Q: What does DFT-r2SCAN give for the (10-11) surface plane of Bi3Mn2 (space group R-3c) (8.5 Å film)?
A: The N(E) within ~0.2 eV of EF is 0.405 states/eV per atom, the spin polarisation of the electronic states near the Fermi level is 14.55 % and the highest spin moment of any atom is 4.346 Bohr magnetons.

Q: What does DFT-HSE06 give for the (010) surface plane of Al2CuPtRu2 (space group Cmmm) (12.6 Å film)?
A: The N(E) within ~0.2 eV of EF is 0.471 states/eV per atom.

Task: estimate the r²SCAN+D3(BJ)+SOC result for the (101) surface plane of Ga4La9 (space group I4/m) (9.3 Å film).
Answer: N(E) within ~0.2 eV of EF 1.079 states/eV per atom

Task: estimate the DFT-HSE06 result for a thin (100)-oriented layer of PdRhLaSbAs (about 9 Å thick (on the ordered crystal's own axes), with Cu for the outermost Rh).
Answer: N(E) within ~0.2 eV of EF 0.300 states/eV per atom